Computed values

gaseous Co(OAc)3 was studied in PBE0-D3(BJ), where its Co-L bond length (L bound through O) equals 1.908 angstrom, its IAO atomic charge at the Co center equals 1.33 e and its q$_{Bader}$(Co), central atom equals 1.51 e.